Simulation summary

compound & case & functional & spin moment inside the atomic spheres of the molybdenum at 14.73 fs [Bohr magnetons] & spin moment inside the atomic spheres of the molybdenum at 27.81 fs [Bohr magnetons] & spin moment inside the atomic spheres of the molybdenum at 47.46 fs [Bohr magnetons] & spin moment inside the atomic spheres of the molybdenum at 69.92 fs [Bohr magnetons] & spin moment inside the atomic spheres of the molybdenum at 97.99 fs [Bohr magnetons] & spin moment inside the atomic spheres of the molybdenum at 131.67 fs [Bohr magnetons] \\
\hline
molybdenum (100) (clean starting surface, added nitrogen coverage 10.1 nm⁻²) & recoil ejection of Mo from the surface, one trajectory following a 7.634 eV push of Mo directly away from the surface along its normal, 9 Mo-Mo and 4 Mo-N bonds holding it, 0.25 Å beneath the uppermost atom, 0.79 nm² cell at 0 K & r2SCAN molecular dynamics & 2.00 & 2.88 & 3.66 & 4.18 & 4.40 & 4.49 \\